Crystal; Symmetry; System; Functional; Remark; Result
beta-Ni₄Mo; -; (001) biaxial strain, ε = -1.5%; SevenNet-0 (machine-learned potential); -; softest optical mode frequency at q = 0 (negative if unstable) 167.3 cm^-1
As₄Se₃; R3̄m; -; rev-vdW-DF2; -; "C44 37.14 GPa; ν (Hill average) 0.245"
ordered MgS₀.₅Te₀.₅; R3m; -; HSE06; -; volume 27.7 A^3/atom
Al₂CuAgSe₄; I4̄2m; -; vdW-DF-cx; -; volume 23.3 A^3/atom
Ti4PdInC2; P-6m2; -; r²SCAN; -; "basal-plane ρe-ph at 300 K 46.44 μΩ·cm; c-axis electron-phonon resistivity at 300 K 157.5 μΩ·cm; λe-ph 0.925; electronic mean free path ℓ at 300 K 3.459 nm"
TiW₃NbC₅; P3m1; -; PET-OMat-S (machine-learned potential); without LO-TO splitting; ω_max(Γ) 725 cm^-1
BeZn2CdS4; P-42m; -; GLLB-SC; -; calculated energy gap 3.74 eV
PdRuV₆; Pm3̄; -; SevenNet-0 (machine-learned potential); -; "polycrystalline longitudinal elastic wave velocity vl 5.547 km s⁻¹; transverse sound velocity vt of the polycrystalline aggregate 1.899 km s⁻¹; Debye characteristic temperature from elastic data 268.3 K"
Ru₅CoTa₂; I4/mmm; -; LDA; -; formation energy per atom -0.17 eV/atom
LiNaTe; F4̄3m; -; HSE12s; -; calculated direct band gap 3.302 eV
PdTiGe; P6̄2m; -; r²SCAN-L; -; formation energy per atom -0.62 eV/atom
ordered Cs₀.₅Rb₀.₂₅K₀.₂₅I; Cmmm; -; r²SCAN+D4; -; formation energy per atom -1.89 eV/atom
Y4GaN5; Immm; -; GGA-PBEsol; -; volume 13.5 A^3/atom
CuTi₂ZrN; P4/mmm; -; GGA-PBEsol; -; softest optical mode frequency at q = 0 (negative if unstable) 104.9 cm^-1
Al₂Se₅; I4/m; -; GGA-PBEsol; -; average electron effective mass 0.57 m_e
Ca2MgSbBi; Cmc21; -; PET-OMAD-S+D3(BJ) (machine-learned potential); -; "Hill-averaged shear modulus GH 28.11 GPa; VRH-averaged elastic modulus E 68.06 GPa; ν (Hill average) 0.211; polycrystalline longitudinal elastic wave velocity vl 3.827 km s⁻¹; transverse sound velocity vt of the polycrystalline aggregate 2.317 km s⁻¹; Debye characteristic temperature from elastic data 252.3 K"
ZrLiSe₂; P3̄m1; +1.5% uniaxial deformation along [0001]; MACE-MPA-0 (machine-learned potential); -; volume 20.5 A^3/atom
BiY₃O₄Se₂; Amm2; -; mBEEF; -; volume 17.9 A^3/atom
Mo₃Nb₅; Pmm2; -; HSE06; -; volume 16.8 A^3/atom
Ca4Mg2BiAsSb2; Pm; -; GGA-PBEsol; -; calculated direct band gap 0.499 eV
V₄CoTiHf₂Ge₄; Amm2; -; GGA-PBEsol; without LO-TO splitting; ω_max(Γ) 337 cm^-1
BiAlSr₂O₆; I4/m; -; r²SCAN; -; "softest optical mode frequency at q = 0 (negative if unstable) -31.47 cm^-1; average ε∞ 4.425; direction-averaged n(0) 2.103"
SnInI₂Br; Cm; -; r²SCAN+SOC; -; calculated energy gap 1.53 eV
SnLu₂N; R3̄m; -; SevenNet-l3i5 (machine-learned potential); -; volume 19.2 A^3/atom
Hf₃SSeTe₄; P3m1; -; HISS; -; density of states N(E) averaged over approximately EF ± 0.2 eV 0.067 states/eV per atom
Pt₃RhIr₂Ti₂; Fmmm; -; HSE06; -; calculated energy gap 0.00 eV
ordered AlP₀.₅As₀.₅; C2/m; with the lattice vectors of Ga₂PAs; TM; -; calculated energy gap 0.44 eV
CO₂; P4₂/mnm; P = 4 GPa; HSE06+D3; -; softest optical mode frequency at q = 0 (negative if unstable) 134.0 cm^-1
AlSiTe; R3̄m; shear strain of +1.5% between the [11̄00] and [0001] directions; r²SCAN+rVV10; without LO-TO splitting; ω_max(Γ) 487 cm^-1
Al₂OsTi; F4̄3m; -; SevenNet-l3i5 (machine-learned potential); -; softest optical mode frequency at q = 0 (negative if unstable) 58.65 cm^-1
Mo₂TaN; C2/m; with the lattice vectors of TaV₂N; MACE-MPA-0 (machine-learned potential); without LO-TO splitting; ω_max(Γ) 731 cm^-1
GaPdO₂; R3̄m; -; HSE06; -; density of states N(E) averaged over approximately EF ± 0.4 eV 0.081 states/eV per atom